Crystal; Symmetry; Method; Remark; ΔE_mix vs. P3121 CdSe and P3121 MgSe [meV/atom]
Mg5CdSe6; C2/m, #12; MACE-MPA-0 (machine-learned potential); doubtful: a label or description may not fit the structure that was computed; 17.49